Calculations on the F interstitial in wurtzite CdS with HSE06 yield a distance from the F atom to its nearest neighbour, S (charge +1) of 1.66 Å.